First-principles data

compound; space group; theory; ΔH_f [eV/atom]
Ag3CuIn2; Amm2; DFT (PBEsol); -0.02